[DFT (LDA)] cubic KNa2P (Fm-3m, #225): harmonic mean of the directional hole effective masses = 0.318 m_0, Hill-averaged shear modulus G_H = 18.04 GPa, VRH-averaged elastic modulus E = 44.83 GPa, c11 = 48.22 GPa, c12 = 19.44 GPa
[DFT-PBEsol] monoclinic In2GaAlP4 (Pm, #6), -1% axial strain in the [010] direction: lowest zone-center optical phonon frequency (negative if imaginary) = 50.92 cm-1
[hybrid DFT (HSE06)] cubic ZrFe5 (F-43m, #216), under 5 GPa: V/N = 13.6 Å³/atom
[DFT-PBEsol] cubic Zr2CrAu (Fm-3m, #225): electronic density of states near the Fermi level (within about 0.2 eV) = 0.999 states/eV per atom, mean carrier speed at the Fermi energy = 2.923 10⁵ m/s, Hill-averaged shear modulus G_H = 36.83 GPa, VRH-averaged elastic modulus E = 102.4 GPa, c11 = 192.7 GPa, c12 = 135.6 GPa
[HISS] HgIn4Sb4S (R3m): electron band mass = 0.05 m_0
[DFT-PBEsol] rhombohedral In2Ga3AsP4 (R3m, #160): calculated lowest direct band-gap energy E_dir = 0.228 eV
[r2SCANh] wurtzite BeS: calculated band-gap energy = 4.68 eV [observed: BeS (F-43m): band gap 5.5 eV]
[r2SCAN+D3(BJ)] Pt2S2SeTe (Pm), +1.5% shear strain between [010] and [100]: lowest zone-center optical phonon frequency (negative if imaginary) = 98.18 cm-1